First-principles data

| Formula | Symmetry | System | Functional | Remark | Result |
|---|---|---|---|---|---|
| paratellurite (TeO2) | - | interstitial nitrogen | DFT-HSE06 | this charge state isn't settled | d_min(N–O), q = +3 1.24 Å; d_min(N–O), q = 0 1.26 Å; d_min(N–Te), q = -3 1.95 Å |
| SiMeCl3 adsorbed on bare Cu(111) | - | non-dissociative adsorption, θ = 1.14 nm⁻² | r2SCAN+rVV10 | this method missed its lab check; at best metastable, as a reacted form is lower in r2SCAN+rVV10 | adsorption energy (negative if bound) -0.53 eV |
| non-crystalline Si3N4 with 4.3 surface NH2 and 4.3 surface NH per square nanometer | - | isopropanol adsorbed, lateral cell area 1.16 nm², under 10 Pa of gas | transition-state theory on rev-vdW-DF2//r2SCAN+rVV10 | not checked against measurements; one patch of a glass that a learned potential made; the slab has a lower form | base-10 logarithm of the equilibrium fractional coverage of the intact adsorbate at 250 °C, without reactions -5.3 |
| RuO4 adsorbed on bare RuAl(110) | - | coverage 1.00 per nm², intact | r2SCAN+rVV10 | this method missed its lab check; partly dissociated, with a bond stretched by over 18%; at best metastable, as a reacted form is lower in r2SCAN+rVV10 | adsorption energy (negative if bound) -6.37 eV |
| the aqueous cleavage of the Zn-O bond of Zn(OH)(H2O)2-OIn(OH)2(H2O) (a cluster model of an oxide of In, Ga, Zn or Sn, such as IGZO or ITO) by HF | - | 3 further explicit waters, etchant at 1 mol/L, a path on which the metal first binds the new group | PBE0-D3(BJ)/SMD//B3LYP-D4 | this method missed its lab check; the metal has fewer neighbors than in many solids, so may react far more easily than its film; the metal may hold too few waters; ωB97M-V's barriers on metals are below measured ones; forms with a further bridge, which can be much lower, were left out | ΔG‡ at 25 °C (maximum rise in G from the reactants or any prior minimum) 30.9 kJ/mol; log10 of the pseudo-first-order Eyring rate constant per bond in s⁻¹ at 25 °C and 1 mol/L etchant 7.4 |
| gas-phase dissociative electron attachment e⁻ + nOctSH → CH2CH2CH2CH2CH2CH2SH⁻ (rearranged) + C2H5 | - | parent molecule: 1-octanethiol | ωB97M-V//ωB97X-D3(BJ) | not checked against measurements | 0 K thermochemical threshold energy 1.17 eV |
| Pt(111) without adsorbates | - | one impact of a neutral 4 eV Xe atom, angle to normal: 45°, impact parameters: 1.31 Å and 1.61 Å (two top-layer Pt atoms), slab temperature: 0 K, depth origin: topmost host atom, positive downward | r2SCAN molecular dynamics | one trajectory, not a mean | potential energy change ΔV at 449 fs along the trajectory 0.63 eV |
| surface-bound SiHBr3 on silicon-terminated TaSi2(10-12) | - | - | r2SCAN+rVV10//rev-vdW-DF2 | the same calculation in rev-vdW-DF2 missed its lab check on binding energies | harmonic-oscillator adsorption free energy at 10 Pa, 200 °C 0.78 eV; harmonic-oscillator adsorption free energy at 10 Pa, 300 °C 1.04 eV; harmonic-oscillator adsorption free energy at 10 Pa, 400 °C 1.29 eV |
| Ta | Im-3m, no. 229 | Ta-site Rh at the energy barrier top for 1/2[1-11] shear on (110) | DFT-r2SCAN | not checked against measurements | E_seg at the site nearest the fault plane, negative for binding 0.170 eV; ΔE_seg (most favorable site near the fault, negative = segregation favored) 0.023 eV; Δγ per 1% of sites (dilute random solution estimate) 13.8 mJ/m² |
| oxygen vacancy near the a-HfO2/a-InGaZnO4 interface | - | 2.8 Å deep in a-InGaZnO4 from interface 2, bonded to 1 Ga, 2 In and 1 Zn, for E_F at the valence band edge of a-InGaZnO4 and O2 molecules as the reservoir | DFT-HSE06 | one site in one model; not checked against measurements | formation energy for a defect charge of 0 3.79 eV |
| Pt(CH2CHCH2)2(g) + 1/2 Si2H6(g) → PtSi(s) + 2 CH3CHCH2(g) + 1/2 H2(g) | - | - | r2SCAN+rVV10//rev-vdW-DF2 | this method missed its lab check, putting depositions too far uphill | reaction energy (electronic) -3.65 eV; Gibbs free energy change at 200 °C for gaseous reactants and products each at 1 bar -4.28 eV; Gibbs free energy change at 300 °C for gaseous reactants and products each at 1 bar -4.44 eV; Gibbs free energy change at 400 °C for gaseous reactants and products each at 1 bar -4.59 eV |
| two-atom system of uncharged C and V in free space | - | lowest state identified, spin-unrestricted SCF | scalar-relativistic r2SCAN | - | excess of α over β electrons at an interatomic distance of 0.35 Å 1; excess of α over β electrons at an interatomic distance of 0.4 Å 1; excess of α over β electrons at an interatomic distance of 0.45 Å 1; excess of α over β electrons at an interatomic distance of 0.5 Å 3; excess of α over β electrons at an interatomic distance of 0.6 Å 3; excess of α over β electrons at an interatomic distance of 0.7 Å 3 |
| organosilicate glass (SiCOH) with one methyl group to three Si (modelled as Si30C10O55H30) | - | reaction Si-CH3 + H2 → Si-H + CH4 of one molecule with one Si-CH3 bond, at one 1.83 Å bond picked as typical, with the attacked Si bonded to 3 O and 1 C, and the leaving C to 3 H and 1 Si at angles of 110°, 111° and 112° to the bond | r2SCAN+rVV10 | the glass is a bond-switching model | zero-point energy correction to the pre-reaction complex energy (relative to the free gas and the empty glass) 0.06 eV; zero-point contribution to the reaction energy (referenced to the isolated molecule and the empty glass, by-product in the gas phase) 0.19 eV |
| H2SO4 attack on a Si(OSiH3)2F-OSiH3 cluster representing SiO2 with Si–O bond rupture in aqueous medium | - | associative reaction path, 1 M etchant as a preformed complex, 3 added explicit waters | ωB97M-V/SMD//B3LYP-D4 | this method missed its lab check; in ωB97M-V/SMD it lies below a neighboring minimum, so is no barrier from that side | G_rel of the 2nd TS (H transfer, 25 °C, reference: reactants at infinite separation) 66.5 kJ/mol; free energy of the third transition state (Si-O bond breaking) with respect to the isolated reactants at 25 °C 73.2 kJ/mol |
| the gas-phase protolysis CoCp(CO)2 + HI → CoI(CO)2 + CpH | - | - | r2SCAN-D4//ωB97X-D3(BJ) | the same calculation in ωB97M-V missed its lab check on transition metals' reaction enthalpies | ΔH_r(T = 298 K) 71.0 kJ/mol |
| HfCl4 adsorbed on bare monoclinic HfO2(-111) | - | coverage 0.76 per nm², intact | r2SCAN+rVV10 | partly dissociated, with a bond stretched by over 18% | net Bader charge of the adsorbate -0.20 e; ΔE_vac on adsorption 0.83 eV |
| gas-phase dissociation MgH(OEt) → MgH + OEt | - | - | CCSD(T)//ωB97X-D3(BJ) | not checked against measurements; a structure keeps a stray imaginary mode | bond dissociation energy at 0 K 4.27 eV |
| w-ZnO:Mg with Mg at 33.3% of cation sites | - | (0001) film, -2% biaxial strain, Zn32Mg16O48 SQS cell, homogeneous polarization switching via the h-BN-like structure | r2SCAN+rVV10 | this method missed its lab check; real films switch at far lower fields | intrinsic coercive field from max. dE/dP along the path, forward switching 35.6 MV/cm; theoretical intrinsic coercivity from the steepest slope of the polarization-reversal path, backward 35.1 MV/cm |
| clean (110) facet of Mo | - | MoOCl4 adsorbed on a full inhibitor layer of aniline (bound by aniline → C6H6N* + ½ H2; 2.6 per nm²), lateral cell area 1.54 nm², under 10 Pa of gas | transition-state theory on rev-vdW-DF2//r2SCAN+rVV10 | not checked against measurements; each molecule is taken to wait as the bound ion; the adsorbed precursor is ionized, so this holds only at about one per cell; with estimated vibrations | base-10 logarithm of the equilibrium fractional coverage of the intact adsorbate at 400 °C, without reactions 0.0 |
| rearranged form of hydroxylated hexagonal La2O3(0001), with OH, after adsorbing 0.8 HF per nm² | - | reaction HF(g) → HF(surface, split or whole), 1.20 nm² cell | r2SCAN+rVV10 | not checked against measurements; a rebuilt layer, which a real surface needn't reach | mean ΔE_rxn from zero up to this coverage -2.10 eV |
| GaP | F-43m, no. 216 | Al_Ga at the ISF on the (111) plane, charge state 0 | r2SCAN (VASP) | not checked against measurements | E_seg at the site nearest the fault plane, negative for binding -0.009 eV; change in the fault energy per 1% of sites (of the Ga sites, estimated for a dilute random solution) -0.3 mJ/m² |
| AlMe2(OiPr) adsorbed on amorphous SiO2 with 4.1 OH per nm² | - | coverage 0.69 per nm², reacted: split into AlC4H10O (on O) and CH3 (on Si), 1 Al-C bond opened | RPBE-D3//r2SCAN+rVV10 | the same calculation in r2SCAN+rVV10 missed its lab check; one small patch, and a learned potential made the glass; counts from the monomer, though the vapour can be largely dimers; the surface is metastable, as it has a lower form; other products may be lower | ΔE_ads, reactive, from the gas phase (exothermic < 0) -2.07 eV |
| polar orthorhombic (Pca21) ZrO2 with La on 6.25% of the cation sites and compensating vacancies on 1.56% of the O sites | - | (001) film at -2% biaxial strain, one quasi-random Zr30La2O63 cell, single domain, axis 1 the long one and 3 along the polarization as counted from fluorite | DFT (LDA) | not checked against measurements | elastic constant C44 82 GPa; elastic constant C55 86 GPa; elastic constant C66 124 GPa |
| amorphous oxide with a metal composition of In:Ga:Zn = 10:1:1 | - | O atom (bonded to 4 In at 2.09 to 2.26 Å), quenched, defect-free, sample ID 1 | LAK on r2SCAN geometries | such values missed their lab check; a learned potential made the glass | ¹⁷O quadrupolar coupling constant C_Q -1.89 MHz |